Simulation summary

With HSE06 on r²SCAN geometries, we obtain for an In atom (bonded to 5 O; 3.32 Å from the defect) at interstitial H (charge -1; as H on metal; nearest metals In at 1.9 Å, In at 1.9 Å, In at 2.4 Å, Zn at 2.7 Å and In at 3.0 Å) in amorphous indium gallium zinc oxide with an atomic ratio of In:Ga:Zn = 10:1:1 (remark: such values missed their lab check, which had only other elements; a learned potential made the glass; usually not the lowest form at this charge) a ¹¹⁵In nuclear quadrupole coupling constant (C_Q) of 204 MHz.
Calculations on an In atom (bonded to 5 O; to 6 O without the defect; 2.89 Å from the defect) at interstitial H (charge -1; as H on metal; nearest metals In at 1.8 Å, In at 2.5 Å, In at 2.9 Å, Zn at 3.3 Å and Zn at 3.5 Å) in amorphous indium gallium zinc oxide with an atomic ratio of In:Ga:Zn = 4:1:1 with HSE06 on r²SCAN geometries (remark: such values missed their lab check, which had only other elements; a learned potential made the glass; usually not the lowest form at this charge; includes a lasting rearrangement of the glass) yield a ¹¹⁵In nuclear quadrupole coupling constant (C_Q) of 383 MHz.
With LAK on r²SCAN geometries, we obtain for an In atom (bonded to 5 O; 3.79 Å from the defect) at interstitial H (charge -1; as H on metal; nearest metals In at 1.8 Å, In at 1.9 Å, In at 2.8 Å, In at 2.9 Å and In at 3.5 Å) in amorphous In2O3 (remark: such values missed their lab check, which had only other elements; a learned potential made the glass; usually not the lowest form at this charge) a ¹¹⁵In nuclear quadrupole coupling constant (C_Q) of 92 MHz.
Calculations on an In atom (bonded to 5 O; 3.08 Å from the defect) at interstitial H (charge -1; as H on metal; nearest metals In at 1.9 Å, In at 1.9 Å, Zn at 2.8 Å, Zn at 2.9 Å and In at 3.1 Å) in a-In-Zn-O (cation ratio In:Zn = 5:1) with HSE06 on r²SCAN geometries (remark: such values missed their lab check, which had only other elements; a learned potential made the glass; usually not the lowest form at this charge; includes a lasting rearrangement of the glass) yield a ¹¹⁵In nuclear quadrupole coupling constant (C_Q) of 204 MHz.
Calculations on an In atom (bonded to 6 O at 2.11 to 2.39 Å) in amorphous In-Ga-Zn oxide (In:Ga:Zn = 3:2:1) (defect-free, quenched sample 1) with r²SCAN with semicore states (remark: such values missed their lab check, which had only other elements; a learned potential made the glass) yield a ¹¹⁵In nuclear quadrupole coupling constant (C_Q) of 182 MHz.
With LAK on r²SCAN geometries, we obtain for an In atom (bonded to 5 O; 3.36 Å from the defect) at an O vacancy holding one H (charge -1; as H on metal; the missing O was bonded to 2 In and 2 Ga; nearest metals Ga at 1.9 Å, Ga at 2.4 Å, In at 2.5 Å, In at 2.6 Å and In at 2.7 Å) in amorphous In-Ga oxide (In:Ga = 1:2) (remark: such values missed their lab check, which had only other elements; a learned potential made the glass; metals trap two of the electrons, and in HSE06 such forms are almost never as stable as charge +1) a ¹¹⁵In nuclear quadrupole coupling constant (C_Q) of 290 MHz.
With LAK on r²SCAN geometries, we obtain for an In atom (bonded to 5 O at 2.04 to 2.13 Å) in a-In-Ga-O (cation ratio In:Ga = 3:1) (defect-free, melt-quenched sample 1) (remark: such values missed their lab check, which had only other elements; a learned potential made the glass) a ¹¹⁵In nuclear quadrupole coupling constant (C_Q) of 266 MHz.
Calculations on an In atom (bonded to 6 O at 2.08 to 2.34 Å) in amorphous InGaZnO4 cooled from the melt at 3 K/ps (defect-free, melt-quenched sample 7) with HSE06 on r²SCAN geometries (remark: such values missed their lab check, which had only other elements; a learned potential made the glass) yield a ¹¹⁵In nuclear quadrupole coupling constant (C_Q) of -238 MHz.
With DFT-r2SCAN, we obtain for an In atom (bonded to 5 O; to 6 O without the defect; 3.93 Å from the defect) at an O vacancy holding two H (charge 0; as two H on metals; the missing O was bonded to 4 In; nearest metals In at 2.1 Å, In at 2.2 Å, In at 2.7 Å, In at 3.0 Å and In at 3.5 Å) in a-In-Zn-O (cation ratio In:Zn = 2:1) (remark: such values missed their lab check, which had only other elements; a learned potential made the glass; the structure isn't a minimum in HSE06) a ¹¹⁵In nuclear quadrupole coupling constant (C_Q) of 191 MHz and an EFG asymmetry parameter η of 0.78.
With LAK on r²SCAN geometries, we obtain for an In atom (bonded to 5 O at 2.04 to 2.32 Å) in amorphous indium gallium zinc oxide with an atomic ratio of In:Ga:Zn = 2:2:1 (defect-free, melt-quenched sample 6) (remark: such values missed their lab check, which had only other elements; a learned potential made the glass) a ¹¹⁵In nuclear quadrupole coupling constant (C_Q) of -145 MHz.
With LAK on r²SCAN geometries, we obtain for an In atom (bonded to 6 O; 3.18 Å from the defect) at an O vacancy holding one H (charge -1; as H on metal; the missing O was bonded to 1 In and 3 Zn; nearest metals Zn at 1.5 Å, Zn at 1.7 Å, Zn at 1.8 Å, Zn at 2.6 Å and Zn at 2.9 Å) in a-In-Zn-O (cation ratio In:Zn = 1:3) (remark: such values missed their lab check, which had only other elements; a learned potential made the glass; metals trap two of the electrons, and in HSE06 such forms are almost never as stable as charge +1) a ¹¹⁵In nuclear quadrupole coupling constant (C_Q) of -119 MHz.
Calculations on an In atom (bonded to 6 O at 2.10 to 2.42 Å) in amorphous indium gallium zinc oxide with an atomic ratio of In:Ga:Zn = 1:2:1 (defect-free, melt-quenched sample 3) with HSE06 on r²SCAN geometries (remark: such values missed their lab check, which had only other elements; a learned potential made the glass; the sign means little, as η is near 1) yield a ¹¹⁵In nuclear quadrupole coupling constant (C_Q) of 100 MHz.